- ZrSi$_{2}$O$_{6}$ (space group C222), (001) in-plane biaxial strain of +3.6%: r2SCAN lattice parameter a 5.351 Å, lattice parameter b 10.27 Å, lattice parameter c 5.708 Å, D$_{calc}$ 2.576 g/cm^3, average nearest-neighbor distance 1.662 Å, smallest first-neighbour distance of zirconium 1.963 Å
- Bi3MnWO9 (space group P21): PBE+U lattice parameter a 5.574 Å, lattice parameter b 5.619 Å, lattice parameter c 12.74 Å, angle β between the conventional lattice vectors a and c 101.2 deg